Calculated properties

At the rev-vdW-DF2 level, the reaction cyclo[C(CH3)CH2CH2CH2CH]* → cyclo[C(CH3)CH2CH2CHCH]* + H* on Ru(0001) shows a C-H separation at the saddle point for the dissociating bond of 1.49 Å, a magnitude of the imaginary frequency at the transition state in the rigid-slab approximation of 842 cm-1, a net charge on the adsorbate at the saddle point (Bader partitioning) of -0.30 e and a ZPE difference between transition state and initial state of -0.13 eV.
At the rev-vdW-DF2 level, CH3CH(CH3)NC(CH3)NC(CH2)CH3* + O* → CH3CH(CH2)NC(CH3)NC(CH2)CH3* + OH* on Cu(111) shows a C-H separation at the saddle point for the dissociating bond of 1.46 Å, a H–O distance in the transition state, forming bond of 1.20 Å, a magnitude of the imaginary frequency at the transition state in the rigid-slab approximation of 1385 cm-1, a net charge on the adsorbate at the saddle point (Bader partitioning) of -1.39 e and a ZPE difference between transition state and initial state of -0.17 eV.
According to rev-vdW-DF2, the loss of one H atom from adsorbed CCHCH2CHCCH2CH2CO to the Ir(111) surface, leaving CCHCH2CHCCHCH2CO* and H* has a C-H separation at the saddle point for the dissociating bond of 1.55 Å, a magnitude of the imaginary frequency at the transition state in the rigid-slab approximation of 782 cm-1, a net charge on the adsorbate at the saddle point (Bader partitioning) of -0.81 e and a ZPE difference between transition state and initial state of -0.17 eV.
At the rev-vdW-DF2 level, the loss of one H atom from adsorbed CHCHCHCHCHCC to the Mo(110) surface, leaving CCHCHCHCHCC* and H* shows a C-H separation at the saddle point for the dissociating bond of 1.73 Å, a magnitude of the imaginary frequency at the transition state in the rigid-slab approximation of 869 cm-1, a net charge on the adsorbate at the saddle point (Bader partitioning) of -2.56 e and a ZPE difference between transition state and initial state of -0.08 eV.